First-principles data

Q: What does rev-vdW-DF2 give for SiH₃CH₃/NiSi(111) (Ni/Si termination, acac precoverage 1.9 × 10¹⁴ cm⁻²) (1.54 nm² cell, acac: acetylacetonate)?
A: The C–H bond length in the adsorbate is 1.10 Å, the C–Si bond length in the adsorbate is 1.88 Å and the longest Si–H bond in the adsorbed species is 1.50 Å.

Task: estimate the RPBE//rev-vdW-DF2 result for the reaction Ir(C2H4)2(acac)* → Ir(C2H4)(acac)* + C2H4* on Ir(211) precovered with 1.6 acac per nm² (1.82 nm² cell, acac: acetylacetonate) (remark: the layer has a lower arrangement that the search missed; the barrier may be too high, as the path starts above the reactants' lowest state; the layer rearranges into a higher form than its reference, and a lower one may exist; the search may have missed a lower arrangement of the layer; DFT didn't follow the whole path; the reactant is unbound in this method, so this means little).
Answer: transition-state energy relative to the adsorbed reactant 0.51 eV

Q: What does spin-polarized r2SCAN+rVV10 on geometries relaxed without spin give for ferroelectric orthorhombic (Pca2_1) Hf₀.₅Zr₀.₅O₂(001) sandwiched between RuAl(110) electrodes under short-circuit conditions (N = 8 cation planes, ordered alloy, CsCl-type RuAl electrodes strained to the film, abrupt, single domain, P zero in cubic fluorite, 1/2 extra O per outermost cation at the top interface, P pointing toward the bottom interface) (remark: the same calculation in HSE06 missed its lab check)?
A: The electron Schottky barrier height with polarization pointing away from the interface is 1.66 eV, the E_C − E_F at the interface that the polarisation points towards is 1.69 eV, the φ_Bp at the interface where P points from the electrode into the film is 2.96 eV and the p-type Schottky barrier with polarisation pointing towards the interface is 2.93 eV.

Task: estimate the DFT-PBEsol result for the band of the rock of CH3 bonded to N (the 3rd highest in wavenumber of 4 such; 2 modes per cell) at the reacting site after the step O-H* + SiMe2(NMe2)2 → O-SiMe(NMe2)2* + CH4 on SiO₂(101) (α-cristobalite, 4.9 single silanols/nm²) (cell area 1.6 nm²) (remark: not checked against measurements; the product may have lower forms; rough, from few k-points).
Answer: sum of the two in-plane components of the infrared intensity per cell 17 km/mol